A neutral Nb-site vacancy (3-fold site) in Nb5B2As (Fmmm, no. 69) (calculated in a cell of 32 atoms) was studied in r2SCAN, where its density of states within about 0.4 eV of the Fermi level equals 0.370 states/eV per atom.

ScSeS (C2/m) was studied in PBEsol, where its elastic Debye temperature equals 319.4 K.

a (110)-oriented PdSrTe surface (I41md, no. 109) (t_film = 14.1 Å) was studied in HSE06, where its electron affinity equals 3.01 eV.

Within N12, a neutral Pb interstitial in CaPb4S5 (I4/m) (30-atom cell, from the pure elements) (remark: doubtful: it includes the strain energy of another functional's geometry) is found to have a formation energy of 2.76 eV.

Within PBEsol, Pb on the vanadium site in VGdO4 (I41/amd, no. 141) (1 out of 6) is found to have a calculated widest gap near the Fermi level of 2.465 eV and a calculated gap between filled and empty levels of 0.000 eV.

a (11-20)-oriented CuNbSe2 surface (P63mc, no. 186) (t_film = 3.5 Å) was studied in PBEsol+DMFT, where its largest lasting moment of a d shell in the paramagnet equals 0.675 μB, its largest instantaneous moment of a d shell equals 1.787 μB and its mass enhancement of the quasiparticles equals 1.644.

Within PBEsol, P substituting for O (site 4 of 4) in K6CuSi2O8 (P-1) (1 in 16) (remark: doubtful: two programs disagree under PBEsol) is found to have a substitution energy of 5.53 eV.

Within PBEsol, a neutral Si-site vacancy in AgAu5Si (P4/mmm, no. 123) (calculated in a cell of 28 atoms) is found to have a density of states within about 0.4 eV of the Fermi level of 0.293 states/eV per atom.

Within r2SCAN, Sb substituting for S in Rb2TaSCl5 (I4mm) (1 in 4) is found to have a substitution energy of 3.89 eV.

Within HSE12s, a sheet of TiCu2Te3 (P21/m, no. 11) (layer count 2) (remark: doubtful) is found to have a calculated band gap of 0.46 eV.

a (100)-oriented Al5Ni2Nb surface (I4/mmm, no. 139) (t_film = 3.9 Å) was studied in r2SCAN, where its mean distance to the nearest neighbour equals 2.426 Å, its distance between the film's outermost nuclei equals 2.115 Å and its shortest distance between two atoms equals 2.358 Å.

Within HISS, a (001)-oriented GaAgOS surface (P21/c, no. 14) (t_film = 11.6 Å) is found to have a calculated smallest direct gap of 3.296 eV.